Computed values

PBEsol run on Cs4Ag2PAs in Amm2, +0.8% (100) biaxial strain finished: hole eff. mass (directional harmonic avg.) = 0.975 m_0, energy relative to the unstrained structure = 0.422 meV per atom, ⟨σ∥⟩ (tension positive) = 0.269 GPa
vdW-DF3-opt1 run on CdPb4S5 in I4/mmm finished: hole eff. mass (directional harmonic avg.) = 0.233 m_0